DFT results

We ran r2SCAN on SrNiZr2N4 (Cmcm) and found that its enthalpy of formation is -1.31 eV atom⁻¹.
When MnPt5Ge (P4/mmm) is calculated with r2SCAN, the Im ε_inter at ħω = 3 eV is 17 and the Im ε_inter at ħω = 5 eV is 6.6.
When Sr3AlSb3 (Pnma) is calculated with r²SCAN+rVV10 shifted to the HSE06 gap, the n (E ∥ a, λ = 589 nm) is 3.77, the refractive index nb at 589 nm is 3.96 and the n (E ∥ c, λ = 589 nm) is 4.22.
We ran r²SCAN+U on MnAlF5 (C2/c) and found that its mean atoms-in-molecules (AIM) basin volume for Mn is 10.1 Å³, its mean atoms-in-molecules (AIM) basin volume for Al is 3.0 Å³ and its mean atoms-in-molecules (AIM) basin volume for F is 14.2 Å³.
When ErAuAl (Pnma) is calculated with r2SCAN, the DOS at EF is 0.48 per eV per atom.
We ran r2SCAN on Pd2PtCu3 (Cmmm) and found that its 4d orbital population per Pd atom (occupied states) is 9.5, its occupied Pd 4d band center relative to the Fermi level is -2.56 eV, its 5d orbital population per Pt atom (occupied states) is 9.2, its occupied Pt 5d band center relative to the Fermi level is -2.92 eV, its 3d orbital population per Cu atom (occupied states) is 9.7 and its occupied Cu 3d band center relative to the Fermi level is -2.16 eV.
We ran r2SCAN on Sr2Ag2NiO2Se2 (I4/mmm) and found that its in-plane (ab) hole effective mass is 0.63 m0.
When Li3Ba2MgBi4 (P-4m2) is calculated with r²SCAN+rVV10, the reflection dip wavelength λ_dip is 690 nm and the reflectance at the dip minimum is 20 %.